Calculated properties

According to DFT-PBEsol, substitutional Se on the N site (Se_N) in Ti4N2AsSb (space group P-6m2) (substitution level 1/8) has an energy of substitution of 3.23 eV.

At the vdW-DF2 level, substitutional Fe on the Pd site (Fe_Pd) in atokite (Pd3Sn) (substitution level 1/24) (remark: doubtful) shows an energy of substitution of 1.10 eV.

According to DFT-PBEsol, substitutional Ga on the Au site (Ga_Au) (site 2 of 3) in Sr2Au4InSn3 intermetallic (space group C222) (substitution level 1/12) has an energy of substitution of 0.21 eV.

According to DFT-PBEsol, substitutional P on the Te site (P_Te) (site 1 of 2) in Y8GeAs3Te4 (space group R-3m) (substitution level 1/8) has an energy of substitution of -0.06 eV.

At the DFT-HSE06 level, Si substituting for C (next to 3 Ta and 3 Zr) in Zr2Ta2WC5 (space group C2/m) (1 in 15) shows an energy of substitution of 3.48 eV.

According to DFT-PBEsol, In substituting for Tl in Rb2NaTlF6 (space group Fm-3m) (1 in 4) has an energy of substitution of -2.96 eV.

According to DFT-r2SCAN, Li substituting for Zn in Nb4ZnSnC2 (space group P-6m2) (1 in 4) has an energy of substitution of 1.07 eV.

According to DFT-r2SCAN, substitutional Se on the At site (Se_At) (22-fold site) in BaH2At (space group Cm) (substitution level 1/8) has an energy of substitution of 1.91 eV.

At the DFT-HSE06 level, substitutional Au on the Pt site (Au_Pt) (site 2 of 3) in Y2Pt4NiGa3 intermetallic (space group C222) (substitution level 1/12) shows an energy of substitution of 1.29 eV.

According to r2SCAN+SOC, substitutional Cd on the Al site (Cd_Al) in MgZrRhAl intermetallic (space group F-43m) (substitution level 1/8) has an energy of substitution of 1.35 eV.

At the DFT-HSE06 level, substitutional Al on the Co site (Al_Co) in ZrTaCo4 intermetallic (space group F-43m) (substitution level 1/16) (remark: doubtful: it includes the strain energy of another functional's geometry) shows an energy of substitution of -0.76 eV.

At the WC level, substitutional Al on the Zn site (Al_Zn) (site 1 of 2) in MgTiRh4Zn2 intermetallic (space group P4/mmm) (substitution level 1/8) (remark: doubtful: it includes the strain energy of another functional's geometry) shows an energy of substitution of -1.61 eV.